Computed values

* diamond-cubic Ge [Fd-3m], As on Ge's site next to P on Ge's site, net spin 0 μB at charge +2 and 1 μB at charge +1: HSE06 hybrid DFT (remark: the pair isn't bound at some charges; from an extrapolated curve; such values missed their lab check) ΔE_rel at q = +1, initial geometry q = +2 0.22 eV, Huang–Rhys S of the final charge state +1 after a vertical transition at the geometry of charge state +2 16
* MgZnO2 (Pmc21) with Ta on 6.25% of the Zn sites (1.3×10²¹ cm⁻³), ordered alloy, periodic array of neutral dopants, at the undoped r2SCAN lattice, site symmetry m, no spin-orbit coupling: TASK on r2SCAN geometries (remark: the same calculation in HSE06 missed its lab check; another form is close in energy, and other methods may prefer it; the band is ill-defined, so it's taken as rigid; dopant states pin the Fermi level, so the carrier count is an estimate) Fermi energy measured from the top of the valence band 4.899 eV, blue shift of the absorption edge 1.127 eV
* amorphous In-Ga-Zn oxide (In:Ga:Zn = 5:1:6), In atom (bonded to 6 O; 3.63 Å from the defect) at an O vacancy (charge +2; the missing O was bonded to 1 In and 2 Zn; nearest metals In at 2.2 Å, Zn at 2.7 Å, Zn at 2.8 Å, Zn at 2.8 Å and Zn at 3.0 Å): LAK on r2SCAN geometries (remark: such values missed their lab check, which had only other elements; a learned potential made the glass; includes a lasting rearrangement of the glass) ¹¹⁵In C_Q 125 MHz
* α-Al2O3 [R-3c], Zn on Al's site next to interstitial H, net spin 0 μB at charge 0 and 1 μB at charge -1, in a metastable form at charge 0: r2SCAN meta-GGA (remark: one charge is never the lowest (negative U); other motions may carry the capture; one vibration describes it poorly; from an extrapolated curve; such barriers missed their lab check, and real ones can be far lower) Marcus barrier for valence-band hole capture by the -1 charge state 0.22 eV
* molybdenum [Im-3m, no. 229], cleavage along a (100) plane decorated with H interstitials, 5.03 H per nm² or 1 per 2 primitive cells of the plane, neutral cell, cut between atomic planes 1.58 Å apart: r2SCAN meta-GGA (remark: r2SCAN probably overstates the clean faces' magnetism) traction at a rigid opening displacement of 0.25 Å 25.1 GPa, traction at a rigid opening displacement of 0.45 Å 34.1 GPa, traction at a rigid opening displacement of 0.65 Å 36.8 GPa, traction at a rigid opening displacement of 0.9 Å 35.1 GPa, traction at a rigid opening displacement of 1.4 Å 25.2 GPa, traction at a rigid opening displacement of 2.2 Å 10.4 GPa
* fluorinated β-Ga₂O₃ (010) surface with an F coverage of 11.6 nm⁻², ligand transfer F* + TiCl4 → Cl* + TiFCl3, which hands Cl to a top Ga atom (originally bonded to 3 F and 2 O; already with 2 Cl in place of as many F), 1.37 nm² cell: ωB97M-V//r2SCAN+rVV10 (remark: r2SCAN+rVV10 missed its lab check on barriers; no saddle was found; the ligand ends on another atom; the surface is metastable, as it has a lower form) activation barrier relative to the adsorbed state 0.74 eV
* the transition state of the gas-phase protolysis MoH2Cp2 + HN(CH3)2 → MoH(N(CH3)2)Cp2 + H2, singlet path: ωB97X-D3(BJ) imaginary frequency ν‡ (absolute value) 533 cm-1, Mo–H distance for the extra bond between the two reactants 2.44 Å, Mayer bond order (MBO) of the additional Mo–H bond linking the reactants 0.12, total Hirshfeld charge of the reactant 1 fragment -0.07 e
* HfO2 [Pca21], interstitial Mn: r2SCAN with HSE06 band edges (remark: a lower state may be missing; a further charge may be stable) highest stable charge q 4 e, lowest stable defect charge state -3 e
* ScAl₇N₈ [Cm, no. 8], Taᵢ center, an ordered alloy: r2SCAN with HSE06 band edges (remark: a lower state may be missing; spin-orbit coupling matters here, and is left out; less sure for a partly filled d or f shell; a charge may not be stable; the host's gap may be too narrow) ε(2-/-) − Ev 5.21 eV, Ec − ε(2-/-) 0.13 eV
* one Sn atom on free-standing monolayer 1T-HfSe2 with two Se vacancies, one in each face and as close as they can be, at its deepest site: r2SCAN+rVV10 out-of-plane distance from the centre plane of the sheet 1.89 Å, Bader charge of Sn -0.73 e, distance of closest approach between Sn and Hf atoms 2.81 Å
* rhombohedral barium titanate, Zn_Ti center: DD-RSH-CAM ε(2-/0) − Ev 1.57 eV, Ec − ε(2-/0) 3.62 eV
* MoO₂F₂ + SiH(CH₃)₃ → MoH(O)₂F + SiF(CH₃)₃ (gas-phase ligand exchange): transition-state theory with Eckart tunneling on ωB97M-V//ωB97X-D3(BJ) (remark: not checked against measurements) log10 P_rxn (per collision, T = 100 °C, high-pressure limit) -11.4, log10 P_rxn (per collision, T = 200 °C, high-pressure limit) -10.2, log10 P_rxn (per collision, T = 300 °C, high-pressure limit) -9.4, log10 P_rxn (per collision, T = 400 °C, high-pressure limit) -8.8
* a-InGaZnO (In:Ga:Zn = 1:2:1), O atom (neighbours Ga at 1.79 Å (which has 4 O), Zn at 1.94 Å (4 O), Ga at 2.00 Å (4 O); 2.64 Å from the defect) at interstitial H (charge -1; as H on metal; nearest metals Ga at 1.6 Å, Ga at 2.7 Å, Zn at 2.7 Å, Zn at 3.0 Å and Zn at 3.3 Å): r2SCAN meta-GGA (remark: such values missed their lab check; a learned potential made the glass; usually not the lowest form at this charge) oxygen-17 quadrupolar coupling C_Q 5.31 MHz, electric-field-gradient (EFG) asymmetry η 0.71
* AlSb [F-43m], recoiling Sb atom, bonded to 4 Al, 144-atom cell at 0 K, kicked along [-0.2 -1 -0.57], 29° from pointing at a bonded neighbour, on a line that passes 1.3 Å from the Al atom 2.3 Å ahead, one trajectory after a recoil of 17.2 eV: r2SCAN molecular dynamics displacement of the primary knock-on atom from its lattice site at 859.94 fs 1.02 Å, displacement of the primary knock-on atom from its lattice site at 1293.34 fs 0.38 Å
* a-InGaO (In:Ga = 1:5), Ga atom (neighbours O at 1.84, 1.87 and 1.87 Å; H at 1.54 Å; nearest metal Ga at 3.13 Å; 1.54 Å from the defect) at an O vacancy holding two H (charge 0; as two H on metals; the missing O was bonded to 1 In and 2 Ga; nearest metals Ga at 2.0 Å, In at 2.0 Å, Ga at 2.4 Å, Ga at 3.0 Å and Ga at 3.2 Å): r2SCAN meta-GGA (remark: such values missed their lab check; a learned potential made the glass) ⁷¹Ga quadrupole coupling C_Q (eQV_zz/h) -24.5 MHz, electric-field-gradient (EFG) asymmetry η 0.49
* hydroxylated monoclinic ZrO₂ (-111) facet with 4.5 μ-OH groups per nm², surface O atom (bonded to 2 Zr, and to Zr of the adsorbate; 0.3 Å below the adsorbate-free surface's top heavy atom) beside the adsorbed product of the step O-H* + (O)2Zr(NMe2)2* → (O)3Zr(NMe2)* + HNMe2 (earlier: Zr(NMe2)4 binds at O-H and loses NMe2 as HNMe2, then the grafted group loses NMe2 as HNMe2 to another O-H), coverage 0.75 per nm²: PBEsol ΔSCF on r2SCAN+rVV10 geometries (remark: its lab check passed, but had no case like this; the product may have lower forms) BE(O 1s) relative to E_vac of the surface prior to adsorption (single-line experimental calibration) 534.58 eV, XPS chemical shift of O 1s from the substrate component -0.24 eV
* a-SiO₂ (4.1 OH/nm²), band of the bend of OH bonded to Si (the lower in wavenumber of 2 such; 2 modes per cell) at the reacting site after the step O-H* + SiMe3(OEt) → O-SiMe2(OEt)* + CH4, 1.5 nm² cell: GGA-PBEsol (remark: not checked against measurements; one small patch, and a learned potential made the glass; the product may have lower forms) IR intensity per cell with the field normal to the surface 33 km/mol
* SiO₂/4H-SiC(1-100), Si atom (bonded to 2 O at 1.64 to 1.66 Å, 1 C at 1.97 Å and 1 Si at 2.48 Å; 1.4 Å from the defect's centre; 1.6 Å into the amorphous SiO2 from the interface) at an O vacancy (charge 0; 2.6 Å into the amorphous SiO2 from the interface) in a stack: HSE06 ΔSCF (remark: atoms' shifts narrowly missed their lab check; one small model of the interface; the frozen core made Si's shifts 12% too large in test molecules) Si 2p core-level shift relative to the same atom in the defect-free structure -0.47 eV
* cyclo[CCHCHCHCH]_ads → cyclo[CCCHCHCH]_ads + H_ads at the Si/Ti-terminated Ti₅Si₃(0001) surface: r2SCAN+rVV10//rev-vdW-DF2 (remark: the same calculation in rev-vdW-DF2 missed its lab check; run without spin, with rev-vdW-DF2's change with spin added; the program warned about an electronic state) reaction barrier measured from the adsorbed reactant 0.31 eV
* wurtzite ZnO(10-10) bearing 11.9 F per nm² after fluorination, C atom (bonded to 2 O and C) of intact adsorbed acetic acid, coverage 0.75 per nm²: HSE06 ΔSCF on r2SCAN+rVV10 geometries (remark: its lab check passed, but had no case like this; the surface is metastable, as it has a lower form; less sure, as electrons probably drifted into a level that the hole pulls down) BE(C 1s) relative to E_vac of the surface prior to adsorption (single-line experimental calibration) 295.94 eV
* substrate-free Hf₀.₅Zr₀.₅O₂ film 6 cation layers thick, cut parallel to the (101) plane of the tetragonal P42/nmc crystal, indexed on a 3.6 × 3.6 × 5.2 Å cell, Hf and Zr in alternate planes, bare, doped with 2 Sm for Hf and 1 O vacancy per 45 Å² cell, dopants in the outermost cation layer: PBEsol on r2SCAN+rVV10 geometries (remark: not checked against measurements; the doped film is only metastable) Sm doping energy relative to bixbyite Sm₂O₃ as reactant and monoclinic HfO₂ as product -0.978 eV per Sm, Δ(E_vac,near − E_vac,far) on doping (faces near to and far from the dopants) -0.22 eV
* unsupported GaN(100) film (NaCl structure, Fm-3m, 8 cation layers), 2×2 cell, with 3 H2O taken up on each face per 36 Å² cell: LDA on r2SCAN+rVV10 geometries (remark: not checked against measurements) relative energy of the parent bulk structure with respect to wurtzite (P63mc) 872.5 meV per cation
* a-GaZnO (Ga:Zn = 5:1), Ga atom (neighbours O at 1.84, 1.86 and 1.89 Å; H at 1.58 Å; nearest metal Ga at 2.77 Å; 1.58 Å from the defect) at an O vacancy with one H 2.4 Å away (charge -1; as H on metal; the missing O was bonded to 2 Ga and 1 Zn; the metals nearest to the vacant site are Ga at 1.5 Å, Zn at 1.7 Å, Ga at 2.1 Å, Ga at 2.6 Å and Ga at 2.9 Å): LAK on r2SCAN geometries (remark: such values missed their lab check; a learned potential made the glass; metals trap two of the electrons) ⁷¹Ga quadrupole coupling C_Q (eQV_zz/h) 13.0 MHz, electric-field-gradient (EFG) asymmetry η 0.43
* HZO [Pc, no. 7], N_O–W_Hf, polar orthorhombic phase, Hf and Zr in alternate (001) planes, charge -1, spin 1, on the O site with 2 Hf and 2 Zr at a mean 2.19 Å, about C1 symmetry, nucleus: Zr with 6 O at 2.11 to 2.33 Å and 1 N at 2.18 Å, 3.35 Å from the atom with the most spin: PBEsol on HSE06 geometries spin density integrated over the atom's Voronoi cell 0.023 electrons